DFT results

Calculations on Os(0001) on Al2O3(11−20) (corundum structure) with r²SCAN+rVV10 yield an interfacial spacing d of 1.90 Å.
Calculations on Tl(0001) on AlF3(11−20) (rhombohedral trifluoride structure) with r²SCAN+rVV10 yield an interfacial spacing d of 2.85 Å.
Calculations on a Zr(0001) coating on Mg-terminated cubic perovskite-type KMgF3(001) with r²SCAN+rVV10 yield an interfacial spacing d of 2.47 Å.
Calculations on a Pb(001) coating on rutile-type SnO2(101) with r²SCAN+rVV10 yield an interfacial spacing d of 2.06 Å.
With r²SCAN+rVV10, we obtain for a Co(0001) coating on Ca-terminated orthorhombic perovskite-type CaZrO3(010) an interfacial spacing d of 2.42 Å.
With r²SCAN+rVV10, we obtain for a Ga(010) coating on bixbyite-type Y2O3(110) an interfacial spacing d of 1.96 Å.
Calculations on a CuAu(101) coating on rock salt-type KBr(110) with r²SCAN+rVV10 yield an interfacial spacing d of 2.70 Å.
With r²SCAN+rVV10, we obtain for Pt(001) on BeAl2O4(101) (olivine structure) an interfacial spacing d of 1.23 Å.
With r²SCAN+rVV10, we obtain for a Cu(111) coating on lithium niobate-type LiTaO3(10−10) an interfacial spacing d of 1.93 Å.
With r²SCAN+rVV10, we obtain for Sn(100) on Sc2O3(110) (bixbyite structure) an interfacial spacing d of 2.31 Å.
With r²SCAN+rVV10, we obtain for a Pb(111) coating on scheelite-type PbWO4(001) an interfacial spacing d of 2.84 Å.
Calculations on a TiN(001) coating on TiO2(100) (rutile type) with r²SCAN+rVV10 yield an interfacial spacing d of 2.06 Å.
With r²SCAN+rVV10, we obtain for Pd(111) on Mo2C(101) (ζ-Fe2N structure) an interfacial spacing d of 1.91 Å.
With r²SCAN+rVV10, we obtain for CoAl(110) on Al2SiO5(101) (andalusite structure) an interfacial spacing d of 1.57 Å.
Calculations on a CuPd(110) coating on rock salt-type NaF(110) with r²SCAN+rVV10 yield an interfacial spacing d of 2.35 Å.
Calculations on a Ru(0001) coating on orthorhombic perovskite-type SrSnO3(001) with r²SCAN+rVV10 (remark: the interface didn't stay intact) yield an interfacial spacing d of 1.42 Å.